Simulation summary

HSE06-D3(BJ) gives the band of the O-H stretch of hydrogen-bonded OH bonded to Hf and Si (one mode per cell) at the reacting site after the step O-HfCl3* + H2 → O-HfHCl2* + HCl (earlier: HfCl4 binds at O-H and loses Cl as HCl) on low-cristobalite SiO2(101) (single-silanol coverage: 4.9 nm⁻²) (supercell cross-section 1.6 nm²) (remark: such values missed their lab check in r2SCAN+rVV10; the product may have lower forms) a harmonic wavenumber of 3659 1/cm.